Simulation summary

Compound	Space group	System	Functional	Remark	Result
AcScTeO6(11-20) surface	No. 149	10.7 Å thick layer	PBEsol	-	electron affinity 4.31 eV
LaLu3W6O24	No. 1	-	PBEsol	-	photon energy at which the absorption coefficient reaches 10 μm⁻¹ 3.937 eV; reflectance R at λ = 589 nm 16.50 %; index of refraction at 589 nm 2.368; k at 589 nm 0.000; index of refraction at 193 nm 2.174; k at 193 nm 1.029
WVO4(100) surface	No. 31	5.6 Å thick layer	r2SCAN	-	magnetic moment per atom 0.33 Bohr magnetons per atom
KBiSSe(11-20) surface	No. 160	10.4 Å thick layer	r2SCAN	-	electron affinity 3.02 eV
ZrTiNi2Ge2	No. 160	-	HSE06	-	calculated lowest direct band-gap energy E_dir 1.450 eV
YPt5Pd2	Pbam	-	optB88-vdW	-	near-Fermi-level density of states (DOS, window half-width ≈ 0.4 eV) 1.059 states/eV per atom
Ta3Mo(100) surface	No. 139	4.6 Å thick layer	HSE06	-	work function Φ 4.66 eV
Pt2NiAl3	No. 115	Hg dopant on an Al site (Hg_Al) (site 1 of 3), on 1 of 12 sublattice sites	r2SCAN	-	near-Fermi-level density of states (DOS, window half-width ≈ 0.4 eV) 0.484 states/eV per atom
IrRhIn2	P4/mmm	-	PBEsol	-	near-Fermi-level density of states (DOS, window half-width ≈ 0.4 eV) 0.439 states/eV per atom
TiTa2NbC3	No. 160	neutral C monovacancy (V_C) (next to 3 Nb and 3 Ta), 28 atoms per supercell, pure elements as reference	mBEEF	doubtful: it includes the strain energy of another functional's geometry	ΔEf 1.79 eV
Zr2TiC	No. 187	B dopant on a C site (B_C), on 1 of 8 sublattice sites	r2SCAN+SOC	doubtful: the average over energy may be far from the value at the Fermi level itself, and can even change the other way	near-Fermi-level density of states (DOS, window half-width ≈ 0.4 eV) 0.766 states/eV per atom
CaCoCuGe2	No. 119	neutral Ge-on-Cu antisite (Ge_Cu), 25 atoms per supercell, pure elements as reference	r2SCAN	doubtful: it includes the strain energy of another functional's geometry	ΔEf 1.04 eV